Computed values

| Formula | Space group | Functional | Calculated excess of the least direct gap over the band gap by DD-RSH-CAM [eV] |
|---|---|---|---|
| Zn₂Si₂AsP₃ | C2 | DD-RSH-CAM with spin-orbit coupling | 0.00 |
| ScKSiO₄ | P31c | DD-RSH-CAM | 0.00 |